Q: What does r²SCAN give for an O atom (neighbours Ga at 1.90 Å (which has 3 O), In at 2.15 Å (6 O), In at 2.20 Å (5 O); 3.25 Å from the defect) at an O vacancy (charge 0; the missing O was bonded to 2 Ga and 1 Zn; nearest metals Ga at 1.6 Å, Ga at 1.7 Å, Zn at 2.7 Å, Ga at 3.4 Å and Zn at 3.5 Å) in amorphous In-Ga-Zn oxide (In:Ga:Zn = 2:3:1) (remark: not checked against measurements; a learned potential made the glass; with the core hole its sign may differ)?
A: The initial-state O 1s core-level shift (CLS) from the mean O binding energy in the defect-free film is -0.41 eV and the initial-state contribution to the O 1s binding energy shift, referenced to the same atom with no defect present is -0.24 eV.

Task: estimate the r²SCAN result for an O atom (bonded to 2 Ga and 1 Zn; 2.50 Å from the defect) at an O vacancy holding one H (charge -1; as H on metal; the missing O was bonded to 1 Ga and 3 Zn; nearest metals Zn at 1.7 Å, Ga at 1.7 Å, Zn at 1.8 Å, Zn at 2.1 Å and Zn at 3.7 Å) in amorphous gallium-zinc oxide (1:1 Ga:Zn) (remark: not checked against measurements; a learned potential made the glass; it may ionize in a larger cell; metals trap two of the electrons; without the cell's charged background, about 0.2 eV higher per unit of positive charge; with the core hole its sign may differ).
Answer: initial-state O 1s core-level shift (CLS) from the mean O binding energy in the defect-free film -0.48 eV and initial-state contribution to the O 1s binding energy shift, referenced to the same atom with no defect present 0.03 eV